compound; space group; method; remark; result
CaMg₁₇Y; R3m; r2SCAN; -; "modulus of rigidity 27.5 GPa; modulus of elasticity 66.5 GPa; Poisson coefficient 0.21; density 1.94 g/cm^3; bulk modulus of elasticity 38.3 GPa; Ranganathan–Ostoja-Starzewski anisotropy index 0.07"
LaNiRh₂; R3̄m; r2SCAN; -; "real part of the dielectric function at 633 nm -8.6; imaginary part of the dielectric function at 633 nm 26"
BBa₂Pd₆Si; R3̄m; r2SCAN; -; "occupation n_2p per B atom 2.6; E_F-referenced center of mass of the occupied B 2p partial DOS -3.73 eV"
SrHfS3; P21/m; r²SCAN shifted to the HSE06 gap; -; "computed blueshift of the absorption onset from the bandgap 0.58 eV; direct absorption onset at α = 10 μm⁻¹ 3.28 eV; direct optical absorption coefficient α at λ = 589 nm 0.059 per μm; photovoltaic efficiency limit of a 0.5 μm film from direct optical transitions 11.6 %"
Al₃RuSi₂Zr₃; P6̄2m; r2SCAN; -; local magnetic moment on Zr 0.06 μB
HfTa₃V₈; P3m1; r2SCAN; -; "ε″ (interband, 0.5 eV) 81; ε″ (interband, 0.75 eV) 58; ε″ (interband, 1 eV) 49; ε″ (interband, 1.25 eV) 40; ε″ (interband, 1.5 eV) 38; ε″ (interband, 2 eV) 37"
RbKSn2Br6; R3; r²SCAN+rVV10; -; "occupation n_4p per Rb atom 6.0; band center ε_4p − E_VBM of occupied Rb states -10.56 eV; occupation n_3p per K atom 6.0; band center ε_3p − E_VBM of occupied K states -13.41 eV; occupation n_5s per Sn atom 1.9; band center ε_5s − E_VBM of occupied Sn states -5.33 eV"
AgGa₅Zn₆; Pmmm; r2SCAN; -; "unscreened Drude plasma energy 7.22 eV; lowest of the three principal unscreened plasma energies 6.08 eV; lowest plasmon energy ħω_pl 13.17 eV; plasmonic figure of merit −ε′/ε″ at 633 nm 0.85; solar absorptivity of the opaque material 20 %; daylight transmission at 10 nm thickness 11 %"
Cl₃MnO; P4₂/mnm; r²SCAN+U+rVV10; -; "local magnetic moment on Mn 2.59 μB; local magnetic moment on O -0.47 μB"
GaIn₃Na₄O₈; R3̄m; r2SCAN; -; "occupation n_5s per In atom 0.6; band center ε_5s − E_VBM of occupied In states -4.24 eV; occupation n_5p per In atom 0.8; band center ε_5p − E_VBM of occupied In states -2.58 eV; occupation n_4s per Ga atom 0.6; band center ε_4s − E_VBM of occupied Ga states -4.82 eV"
β-NV₂; -; r2SCAN; metallic, and in good metals electrons carry most of the heat; "Wiedemann–Franz estimate of κ_e at room temperature 20 W/m·K; K/G 1.90; longitudinal wave velocity 8.87 km/s; shear wave velocity 4.93 km/s; Debye-averaged speed of sound 5.49 km/s; characteristic Debye temperature Θ 750 K; theoretical minimum κ_L 2.2 W/m·K"
Al₂Ba₃Sb₄; Pnma; r²SCAN+rVV10; -; "occupation n_5p per Ba atom 6.0; band center ε_5p − E_VBM of occupied Ba states -13.80 eV; occupation n_3p per Al atom 2.0; occupation n_5s per Sb atom 1.6; band center ε_5s − E_VBM of occupied Sb states -8.71 eV; occupation n_5p per Sb atom 4.3"